Formula & Symmetry & Method & Remark & Ratio of bulk modulus to shear modulus & Longitudinal acoustic velocity [km/s] & Speed of sound (transverse waves) [km/s] & v_m [km/s] & Θ_D [K] & Minimum phonon thermal conductivity [W/mK] \\
\hline
TlV4O10 & P-1 & r2SCAN+U & - & 2.09 & 4.80 & 2.59 & 2.90 & 361 & 0.98 \\
LaCuSi & I4_1md & DFT (r2SCAN) & metallic, and in good metals electrons carry most of the heat & 2.13 & 4.84 & 2.60 & 2.90 & 311 & 0.72 \\